Simulation summary

| formula | system | method | remark | isotropic ¹¹¹Cd hyperfine coupling a [MHz] | axial ¹¹¹Cd hyperfine coupling b (A∥ = a + 2b) [MHz] |
|---|---|---|---|---|---|
| diamond cubic Si | Cd_{Si} center, charge -1, spin 1/2, about Cs symmetry, nucleus: Cd with 4 Si at 2.48 to 2.61 Å, part of the defect, 2.61 Å from the atom with the most spin | HSE06 | sensitive to the k-mesh; the isotropic part lacks core polarization | 139 | -72 |